According to RPBE, AgLiTa2O6 [Cmmm] has a harmonic mean of the directional hole effective masses of 0.932 m₀.

At the mBJ level, ordered Zn2Ge0.5Si0.5O4 [P3m1, trigonal] (remark: doubtful) shows a harmonic mean of the directional hole effective masses of 1.681 m₀.

According to DFT (PBEsol), ordered Ga0.5In1.5O3 [Pm, monoclinic] (uniaxially strained by +2% along [100]) (remark: doubtful) has a harmonic mean of the directional hole effective masses of 1.927 m₀.

At the r2SCAN meta-GGA level, Cd4S2SeTe [Cm] (-3% biaxial strain in the (001) plane) (remark: doubtful) shows a harmonic mean of the directional hole effective masses of 0.331 m₀.

At the revPBE+D3(BJ) level, Sr3MgHF7 [Amm2] shows a harmonic mean of the directional hole effective masses of 2.784 m₀.

According to DFT (PBE), Si2GeO6 [C2, monoclinic] (remark: doubtful) has a harmonic mean of the directional hole effective masses of 3.528 m₀.

According to revPBE, clinopyroxene magnesium metagermanate (uniaxially strained by +4.5% along [001]) has a harmonic mean of the directional hole effective masses of 2.286 m₀.

According to DFT (PBE), ordered KI0.5Br0.5 [P4/mmm, tetragonal] (remark: doubtful) has a harmonic mean of the directional hole effective masses of 0.937 m₀.

At the SCAN level, defect chalcopyrite HgGa2S4 [I-4] (+2% uniaxial strain along [001]) shows a harmonic mean of the directional hole effective masses of 0.416 m₀.

According to r2SCAN meta-GGA, ordered Hf0.5Zr0.5O2 [Pc, monoclinic] (+2% biaxial strain in (100), no Poisson relaxation) has a harmonic mean of the directional hole effective masses of 2.774 m₀.

According to r2SCAN meta-GGA, GeSi11 [C2, monoclinic] (shear strain of +1.5% between the [100] and [010] directions) has a harmonic mean of the directional hole effective masses of 0.216 m₀, a ΔE vs. the undeformed cell of 1.166 meV per atom and a shearing stress of 1.224 GPa.

At the r2SCAN meta-GGA level, Ba2LaSbO6 [R-3, rhombohedral] ((0001)-plane biaxial strain: -2%) (remark: doubtful) shows a harmonic mean of the directional hole effective masses of 7.151 m₀.

According to DFT-LDA, Sr3MgPtO6 [R-3c, rhombohedral] (uniaxially strained by +0.8% along [1-100]) (remark: doubtful: the differences between the cells may be largely numerical noise or rounding) has a harmonic mean of the directional hole effective masses of 1.716 m₀.

According to DFT (PBEsol), AgTaO3 [R-3c] (+3% uniaxial strain along [1-100]) (remark: doubtful) has a harmonic mean of the directional hole effective masses of 1.643 m₀.

According to GFN1-xTB (tight binding), SnSi11 [C2] (remark: doubtful: the gap is so narrow that the bands may be inverted) has a harmonic mean of the directional hole effective masses of 0.274 m₀.

At the SCAN level, hafnium orthosilicate (HfSiO4) [F-43m, cubic] (remark: doubtful) shows a harmonic mean of the directional hole effective masses of 1.971 m₀.

At the PBE+D3 level, KCuAgI3 [Pmm2] shows a harmonic mean of the directional hole effective masses of 1.647 m₀, a Voigt–Reuss–Hill shear modulus of 5.22 GPa and an aggregate Young's modulus Y (VRH) of 14.58 GPa.

At the DFT (PBEsol) level, ordered Ge2.5Si0.5N4 [R-3m, rhombohedral] (under uniaxial strain of -3.6% in the [1-100] direction, other dimensions fixed) (remark: doubtful) shows a harmonic mean of the directional hole effective masses of 0.998 m₀.

At the DFT (PBE) level, AlBAs2 [R3m] (+1.2% uniaxial strain along [1-100]) shows a harmonic mean of the directional hole effective masses of 0.192 m₀, a ΔE vs. the undeformed cell of 1.149 meV per atom and an axial stress under uniaxial loading (tensile positive) of 1.637 GPa.

According to revPBE, magnesium aluminum oxide (MgAl2O4) [R3m, rhombohedral] ((0001)-plane biaxial strain: -1.5%) has a harmonic mean of the directional hole effective masses of 1.634 m₀.

At the DFT (PBE) level, Sr2ZrSnO6 [P4/mcc, tetragonal] (remark: doubtful) shows a harmonic mean of the directional hole effective masses of 2.337 m₀.

According to r2SCAN meta-GGA, CsLuC2O6 [C2/c] (+2% uniaxial strain along [100], other dimensions held) (remark: doubtful) has a harmonic mean of the directional hole effective masses of 2.974 m₀.

At the r2SCAN+D3(BJ)-ATM level, MgHfSi2O7 [C2, monoclinic] (+2.4% biaxial strain in (010), no Poisson relaxation) (remark: doubtful) shows a harmonic mean of the directional hole effective masses of 2.483 m₀.

According to LAK, YScAl2O6 [P21/c] has a harmonic mean of the directional hole effective masses of 1.292 m₀.